DFT results

* B2 GdAg in Pm-3m, No. 221: PBEsol mean Fermi speed 3.987 10⁵ m/s, largest local spin magnetic moment μ_spin 6.822 μB
* orthorhombic Hf2 Nb1 O8 Zr1 in C222, No. 21: r2SCAN near-Fermi-level density of states (DOS, window half-width ≈ 0.4 eV) 0.498 states/eV per atom